Computed values

ReZrS₄, Ta incorporated on the Re sublattice (Ta_Re) in a sheet, 1 in 6 by GGA-PBEsol => valence band maximum below the vacuum level 5.71 eV
BiCsSTe (space group #160), (112̄0) facet, 10.9 Å film by r2SCAN+D4 => valence band maximum below the vacuum level 4.11 eV
PdN₂O₆ (space group #14), ultrathin sheet, 2 layers by rVV10 => valence band maximum below the vacuum level 7.13 eV
strontium monotelluride (space group #194), (101̄0) facet, 11.9 Å film by DFT-LDA => valence band maximum below the vacuum level 5.33 eV